DFT results

- clean Ir(111), surface Ir atom (bonded to 9 Ir, and to Ga of the adsorbate; level with the adsorbate-free surface's top heavy atom; one of 2 alike) beside reacted GaCl3 (split into Cl2Ga (on Ir) and Cl (on Ir)), coverage 0.98 per nm²: r2SCAN on r2SCAN+rVV10 geometries (remark: other products may be lower) Bader charge on Ir in the ground state -0.23 e, Bader charge of Ir with the core hole (hole charge included) -0.37 e, spread of initial-state Ir 4f7/2 binding-energy shifts over like sites (maximum minus minimum) 0.07 eV